Computed values

According to PET-OMat-S+D3(BJ) (machine-learned potential), Ca2NH (calcium nitride hydride) (P-3m1, #164) (uniaxially strained by -3% along [0001]) has an energy relative to the unstrained cell of 4.996 meV/atom and a uniaxial stress, positive in tension of -3.495 GPa.
At the PBE+D3(BJ) level, ordered W0.75Mo0.25S0.5Se1.5 (P3m1, #156) (uniaxially strained by -1.2% along [11-20]) shows a lattice constant a of 3.239 Å, a lattice constant c of 25.24 Å, a density of 8.644 g/cm³, a mean distance to the nearest neighbour of 2.485 Å, a shortest distance from Mo to its first shell of neighbours of 2.513 Å and a longest distance from Mo to its first shell of neighbours of 2.523 Å.
At the r2SCAN level, Ta2I (C2/m) shows a volume of 21.4 Å³/atom.
According to RPBE, a sheet of Sb1 Te4 V1 has a density of states within about 0.2 eV of the Fermi level of 0.491 states/eV per atom, a spin polarisation near the Fermi level of 28.30 % and a largest spin moment on one atom of 1.343 μB.
At the LDA level, CdS (P63mc) (+0.5% biaxial strain in the (10-10) plane) shows a computed band gap of 0.85 eV. In the lab, unstrained CdS (phase not stated) shows a band gap of 2.42 eV (direct, bulk).
According to r2SCAN+D3(BJ), Ga5Al3Se8 (P3m1) (+1% biaxial strain in the (0001) plane) has an electron effective mass of 0.55 m_e.
According to PW91, Mg1 Ni1 O2 (R-3m, #166) has an electron effective mass of 1.88 m_e.
According to r2SCAN, Al1 As1 B1 N1 (P3m1, #156) has a volume of 12.4 Å³/atom.
At the r2SCAN level, Fe1 Na1 O6 Sn2 (C2/c, #15) (antiferromagnetic order between adjacent (001) planes) shows a largest spin moment on one atom of 4.099 μB and an energy relative to the ferromagnetic start of -23.05 meV per Fe atom.
According to HSEsol, LaAs (lanthanum arsenide) (Fm-3m, #225) (in the LaP lattice) has a computed band gap of 0.00 eV.
At the HSE06@PBE level, Al1 Bi3 O6 (Cm, #8) shows a computed smallest direct gap of 2.775 eV.
According to PBEsol, ordered PbS0.75Se0.25 (Cmmm, #65) has a formation energy of -0.54 eV/atom.
According to PBE, Mn2 O4 Sr1 (C2/c, #15) (+1.5% [100] uniaxial strain, lateral dimensions fixed) has a magnetic moment of 0.00 μB/atom.
According to PBE, gamma-molybdenum monocarbide (P-6m2, #187) has a volume of 10.4 Å³/atom.
At the r2SCAN level, RuCo4Si10 (Immm) (remark: doubtful: it includes the strain energy of another functional's geometry) shows a formation energy of -0.37 eV/atom.
According to r2SCAN, C1 N1 Ti4 W2 (P-3m1, #164) has a computed band gap of 0.00 eV.